DFT results

extra iridium atom in a borosilicate glass with four B to 15 Si atoms, Fermi level at mid-gap by PBEsol on r2SCAN geometries (remark: not checked against measurements; the glass is a bond-switching model) → q of the most stable charge state 0.00 e
an extra Rh atom in amorphous SiO2 of low density, Fermi level at mid-gap by r2SCAN+rVV10 on r2SCAN geometries (remark: not checked against measurements; the glass is a bond-switching model) → q of the most stable charge state 1 e
an extra Ge atom in organosilicate glass (SiCOH) with one methyl group to each Si, Fermi level at mid-gap by PBEsol on r2SCAN geometries (remark: not checked against measurements; the glass is a bond-switching model; no lower charge was tried) → q of the most stable charge state 0.00 e
an extra Pt atom in amorphous Si3N4, Fermi level at mid-gap by r2SCAN+rVV10 on r2SCAN geometries (remark: not checked against measurements; a learned potential made the glass; the guest binds to a flaw of the glass in some cells) → q of the most stable charge state 0.00 e
InP (No. 216), H interstitial at the P core of the perfect 60° dislocation, Burgers vector 1/2⟨110⟩, line along ⟨110⟩, glide plane (111), core structure: glide set, with a 5/7 ring and a single period, one defect per 16.7 Å of line by HSE06 on r2SCAN geometries (remark: not checked against measurements) → stable q (core site, E_F 63% of the way from VBM to CBM) 1 e, ground-state charge of the defect in bulk material away from the dislocation, Fermi level 63% of the gap above the valence band edge 1 e, bulk defect level (+1/-1) above E_v 1.33 eV
an extra Ir atom in amorphous Zr2Al2O7, Fermi level at mid-gap by DFT (r2SCAN) (remark: not checked against measurements; a learned potential made the glass) → q of the most stable charge state 1 e
an extra Ag atom in phosphosilicate glass with one P to eight Si, Fermi level at mid-gap by PBEsol on r2SCAN geometries (remark: not checked against measurements; the glass is a bond-switching model) → q of the most stable charge state 1 e
Ti atom dissolved interstitially in amorphous La2O3, Fermi level at mid-gap by DFT (r2SCAN) (remark: not checked against measurements; a learned potential made the glass) → q of the most stable charge state 4 e